Calculated properties

In2Al2PSbAs2 in C2 was studied in HSEsol, where its theoretical electronic band gap equals 1.2 eV.
Within HSE06@PBE, Ta₂O₅ (tantalum oxide) in Cmmm, No. 65 is found to have a theoretical electronic band gap of 4.0 eV. When Ta2O5 (phase not stated) is measured, the band gap is 3.9 eV.
CdHgCl₄ (cadmium mercury chloride) in C2/m, No. 12 was studied in RPBE, where its theoretical electronic band gap equals 2.5 eV.
Within AM05, VCoSi in F-43m is found to have a theoretical electronic band gap of 0.5 eV.
Within r2SCANh, In₆SbAs₅ in P3m1, No. 156 (-3% uniaxial strain along [0001]) (remark: doubtful: the run may have ended in a false, metastable or unconverged electronic or spin state) is found to have a theoretical electronic band gap of 0.2 eV.
Within PBE, InAl₃N₄ (indium aluminum nitride) in P3m1, No. 156 (-1.5% biaxial strain in the (0001) plane) is found to have a theoretical electronic band gap of 1.3 eV.
TiW₃Al₂C₂ (titanium tungsten aluminum carbide) in P-3m1, No. 164 (P-3m1 order with 0% unlike pairs) was studied in AM05, where its theoretical electronic band gap equals 0.0 eV.
Within B3LYP, TaVO₅ (tantalum vanadium oxide) in Pmc2₁, No. 26 is found to have a theoretical electronic band gap of 3.2 eV.